DFT results

At the r2SCAN+rVV10 with HSE06 band edges level, the hexagonal InN(11$\bar{2}$0)/rock-salt NiO(100) heterointerface shows an E$_v$(InN) - E$_v$(NiO) of 0.303 eV and an E$_c$(InN) - E$_c$(NiO) of -3.64 eV.

At the r2SCAN+rVV10 with HSE06 band edges level, the monoclinic Y$_2$MoO$_6$(100)/cubic SrTe(100) heterointerface shows an E$_v$(Y$_2$MoO$_6$) - E$_v$(SrTe) of -2.08 eV and an E$_c$(Y$_2$MoO$_6$) - E$_c$(SrTe) of -0.946 eV.

At the r2SCAN+rVV10 with HSE06 band edges level, the δ-ZnCl$_2$(110)/cubic Si(111) heterointerface, lattice match 4 shows an E$_v$(ZnCl$_2$) - E$_v$(Si) of -3.37 eV and an E$_c$(ZnCl$_2$) - E$_c$(Si) of 1.09 eV.

At the r2SCAN+rVV10 with HSE06 band edges level, the GaSe(0001) (P6$_3$/mmc)/rhombohedral Ba$_3$W$_2$O$_9$(11$\bar{2}$3) heterointerface shows an E$_v$(GaSe) - E$_v$(Ba$_3$W$_2$O$_9$) of 1.96 eV and an E$_c$(GaSe) - E$_c$(Ba$_3$W$_2$O$_9$) of -1.17 eV.

According to r2SCAN+rVV10 with HSE06 band edges, the orthorhombic LaYO$_3$(100)/PbFCl-type NdOCl(001) heterointerface (remark: 4f levels left out) has an E$_v$(LaYO$_3$) - E$_v$(NdOCl) of 1.51 eV and an E$_c$(LaYO$_3$) - E$_c$(NdOCl) of 1.92 eV.

At the r2SCAN+rVV10 with HSE06 band edges level, the cubic Mg$_3$NF$_3$(100)/trigonal MgI$_2$(0001) heterointerface shows an E$_v$(Mg$_3$NF$_3$) - E$_v$(MgI$_2$) of 1.35 eV and an E$_c$(Mg$_3$NF$_3$) - E$_c$(MgI$_2$) of 2.70 eV.

According to r2SCAN+rVV10 with HSE06 band edges, P63/mmc WS2(0001) on Cmc21 Al4CO4(010) has an E$_v$(WS$_2$) - E$_v$(Al$_4$CO$_4$) of 2.91 eV and an E$_c$(WS$_2$) - E$_c$(Al$_4$CO$_4$) of -0.792 eV.

At the r2SCAN+rVV10 with HSE06 band edges level, the rhombohedral GaF$_3$(01$\bar{1}$2)/rhombohedral InBO$_3$(10$\bar{1}$1) heterointerface shows an E$_v$(GaF$_3$) - E$_v$(InBO$_3$) of -3.28 eV and an E$_c$(GaF$_3$) - E$_c$(InBO$_3$) of -0.275 eV.

At the r2SCAN+rVV10 with HSE06 band edges level, Fm-3m PbSe(100) on Fm-3m RbH(100), fit 2 shows an E$_v$(PbSe) - E$_v$(RbH) of 1.45 eV and an E$_c$(PbSe) - E$_c$(RbH) of -2.14 eV.

According to r2SCAN+rVV10 with HSE06 band edges, the tetragonal KAgO(110)/hexagonal In$_2$Se$_3$(10$\bar{1}$0) heterointerface has an E$_v$(KAgO) - E$_v$(In$_2$Se$_3$) of -0.0749 eV and an E$_c$(KAgO) - E$_c$(In$_2$Se$_3$) of 1.02 eV.

At the r2SCAN+rVV10 with HSE06 band edges level, P-4m2 Si3Ge(112) [diamond structure (110)] on Pnma YF3(010) shows an E$_v$(Si$_3$Ge) - E$_v$(YF$_3$) of 6.41 eV and an E$_c$(Si$_3$Ge) - E$_c$(YF$_3$) of -3.08 eV.

According to r2SCAN+rVV10 with HSE06 band edges, the fluorite ThO$_2$(110)/orthorhombic BaSiN$_2$(010) heterointerface has an E$_v$(ThO$_2$) - E$_v$(BaSiN$_2$) of -2.66 eV and an E$_c$(ThO$_2$) - E$_c$(BaSiN$_2$) of -0.770 eV.